{"compound": "LaNb7O12", "space_group": "P2_1/c", "system": "point defect Mg_i", "method": "the study of a defect (r²SCAN, against HSE06's band edges)", "mid-gap defect formation energy in the most favourable chemical-potential limit [eV]": 0.81, "midgap interstitial formation energy E_form relative to the elemental phase [eV]": -1.32}
{"compound": "Na2YSn(PO4)3", "space_group": "Cc", "system": "Si on P's site", "method": "the study of a defect (r²SCAN, against HSE06's band edges)", "mid-gap defect formation energy in the most favourable chemical-potential limit [eV]": 1.28}
{"compound": "Be2GeSiN4", "space_group": "I-4", "system": "point defect Zn_Si", "method": "the study of a defect (r²SCAN, against HSE06's band edges, with one trapped carrier's self-interaction removed)", "mid-gap defect formation energy in the most favourable chemical-potential limit [eV]": 3.12}
{"compound": "ordered Sb2Se1.5S1.5", "space_group": "Pmc2_1", "system": "point defect Zn_Sb", "method": "the study of a defect (r²SCAN+rVV10, against HSE06's band edges)", "mid-gap defect formation energy in the most favourable chemical-potential limit [eV]": 0.77}
{"compound": "Ag2GeO3", "space_group": "P2_12_12_1", "system": "point defect N_i", "method": "the study of a defect (r²SCAN, against HSE06's band edges)", "mid-gap defect formation energy in the most favourable chemical-potential limit [eV]": 4.09, "midgap interstitial formation energy E_form relative to the elemental phase [eV]": 3.06}
{"compound": "15R-ZnS", "space_group": "R3m", "system": "point defect Cu_Zn", "method": "the study of a defect (r²SCAN, against HSE06's band edges)", "mid-gap defect formation energy in the most favourable chemical-potential limit [eV]": 0.04}
{"compound": "MgHgZn2S4", "space_group": "I-42m", "system": "point defect Li_i", "method": "the study of a defect (r²SCAN, against HSE06's band edges, with one trapped carrier's self-interaction removed)", "mid-gap defect formation energy in the most favourable chemical-potential limit [eV]": 0.47, "midgap interstitial formation energy E_form relative to the elemental phase [eV]": -1.55}
{"compound": "ordered ZnTe0.8Se0.2", "space_group": "P3m1", "system": "point defect P_Te", "method": "the study of a defect (r²SCAN+rVV10, against HSE06's band edges)", "mid-gap defect formation energy in the most favourable chemical-potential limit [eV]": 0.22}
{"compound": "In4Sn3O12", "space_group": "P-1", "system": "Ga on Sn's site", "method": "the study of a defect (r²SCAN, against HSE06's band edges)", "mid-gap defect formation energy in the most favourable chemical-potential limit [eV]": 1.82}
{"compound": "AgHg2AlSe4", "space_group": "I-42m", "system": "interstitial Ni", "method": "the study of a defect (r²SCAN+rVV10, against HSE06's band edges)", "mid-gap defect formation energy in the most favourable chemical-potential limit [eV]": 0.89, "midgap interstitial formation energy E_form relative to the elemental phase [eV]": 0.59}
{"compound": "ZnBeGe2N4", "space_group": "I-4", "system": "point defect Ni_Ge", "method": "the study of a defect (r²SCAN, against HSE06's band edges)", "mid-gap defect formation energy in the most favourable chemical-potential limit [eV]": 4.08, "defect formation energy at mid-gap on the lowest-energy site under the most favorable growth conditions [eV]": 3.98}
{"compound": "BaTm2O4", "space_group": "Cmcm", "system": "point defect Ca_Tm", "method": "the study of a defect (r²SCAN, against HSE06's band edges, with one trapped carrier's self-interaction removed)", "mid-gap defect formation energy in the most favourable chemical-potential limit [eV]": -0.16}